Computed values

DD-PBE0 on HSE06 geometries gives the complex formed by interstitial H and substitutional Al on the Zr site in ordered Hf₀.₅Zr₀.₅O₂ (Pc) (polar orthorhombic phase, Hf and Zr in alternate (001) planes, charge +1, spin 1/2, about C1 symmetry, nucleus: Hf with 7 O at 2.05 to 2.27 Å, 2.11 Å from the atom with the most spin) (remark: a lower, rearranged state exists) a net spin on the atom (in its Voronoi cell) of -0.007 electrons.